{"formula": "amorphous SiO2 slab bearing 4.1 OH per square nanometer of surface", "case": "band of the bend of OH bonded to Si (mixed with the motion of the slab's own bonds; the 2nd highest in wavenumber of 3 such; one mode per cell) at the reacting site after the step O-H* + O-MoCl4* → (O)2MoCl3* + HCl (earlier: MoCl5 binds at O-H and loses Cl as HCl), A_cell = 1.5 nm²", "xc": "r2SCAN+rVV10", "remark": "one small patch, and a learned potential made the glass; the product may have lower forms", "portion of the band attributable to the stated motion [%]": 72}
{"formula": "(0001)-oriented β-Si3N4 with 6.0 OH and 6.0 NH surface species per nm²", "case": "band of the torsion of CH3 bonded to N (mixed with the skeletal bend at Hf bonded to three N and O; 3 modes per cell) at the reacting site after the step O-H* + Hf(NMe2)4 → O-Hf(NMe2)3* + HNMe2, A_cell = 1.5 nm²", "xc": "r2SCAN+rVV10", "remark": "the product may have lower forms; less sure, as it couples to atoms that were held", "portion of the band attributable to the stated motion [%]": 45}